First-principles data

DFT (PBEsol) run on TaSi3C4 [Amm2] finished: θD from the mean sound velocity = 652.9 K
DFT (PBEsol) run on Sc2AlSi2 [Immm] finished: θD from the mean sound velocity = 587.1 K
DFT (PBEsol) run on Nb3Cr2Mo3 [Immm] finished: θD from the mean sound velocity = 441.8 K
MACE-MPA-0 (machine-learned potential) run on ordered In0.75Al0.125Ga0.125As [Amm2] finished: θD from the mean sound velocity = 234.8 K
GAM run on KIrSe2 [P-3m1] finished: θD from the mean sound velocity = 244.7 K
DFT (PBEsol) run on Au8Mg3 [C2/m] finished: θD from the mean sound velocity = 213.0 K
DFT (r2SCAN) run on AlCu11 [C2/m] finished: θD from the mean sound velocity = 378.4 K
DFT (PBEsol) run on Y3Cu4Ge4 [Immm] finished: θD from the mean sound velocity = 414.9 K
DFT (r2SCAN) run on Y2Pd2O5 [P42/m] finished: θD from the mean sound velocity = 386.7 K
hybrid DFT (HSE06) run on BaZn2 [Imma] finished: θD from the mean sound velocity = 129.3 K
DFT (r2SCAN) run on Sr5Bi2OS [P4/mmm] finished: θD from the mean sound velocity = 243.8 K
DFT (PBEsol) run on MgInF5 [Immm] finished: θD from the mean sound velocity = 377.3 K
MACE-MPA-0 (machine-learned potential) run on CrPd2Cu [Fmmm] finished: θD from the mean sound velocity = 353.4 K
MACE-MPA-0 (machine-learned potential) run on InGa2NAs2 [Imm2] finished: θD from the mean sound velocity = 271.5 K
DFT (PBEsol) run on ZrPdSi3 [P2/m] finished: θD from the mean sound velocity = 449.0 K
vdW-DF-cx run on Rb4HgP2 [R-3m] finished: θD from the mean sound velocity = 136.8 K
MACE-MPA-0 (machine-learned potential) run on SrPtPb [P-6m2] finished: θD from the mean sound velocity = 139.1 K
MACE-MPA-0 (machine-learned potential) run on ordered In0.4Ga0.6P [Imm2] finished: θD from the mean sound velocity = 341.3 K
DFT (r2SCAN) run on Ta5Nb3N8 [Amm2] finished: θD from the mean sound velocity = 635.4 K
HISS run on Zr2CoRuSi2 [C2/m] finished: θD from the mean sound velocity = 545.4 K
DFT (LDA) run on sodium bifluoride [R-3m] finished: θD from the mean sound velocity = 310.6 K
PBEsol+D3 run on RbLaS2 [R-3m] finished: θD from the mean sound velocity = 256.8 K
HSE12s run on ordered Sr0.5Ca1.5IrAgN [Fmmm] finished: θD from the mean sound velocity = 307.5 K
DFT (r2SCAN) run on CaAl2P2 [P63/mmc] finished: θD from the mean sound velocity = 550.7 K
DFT (r2SCAN) run on LaPdGaSi [Cmcm] finished: θD from the mean sound velocity = 328.2 K
DFT (r2SCAN) run on InAlPSb [P3m1] finished: θD from the mean sound velocity = 296.0 K
DFT (PBEsol) run on CaYCo2Ga [Imm2] finished: θD from the mean sound velocity = 318.3 K
DFT (r2SCAN) run on Pd5Bi [Cmme] finished: θD from the mean sound velocity = 223.8 K
DFT (LDA) run on strontium hexafluorotitanate [R-3m] finished: θD from the mean sound velocity = 430.7 K
PET-OMat-S (machine-learned potential) run on Ca2Rh [Pnma] finished: θD from the mean sound velocity = 234.2 K
DFT (PBEsol) run on AuBGeS4 [I-4] finished: θD from the mean sound velocity = 264.1 K
DFT (r2SCAN) run on Sc3Hf2TaIr6 [Cmmm] finished: θD from the mean sound velocity = 297.5 K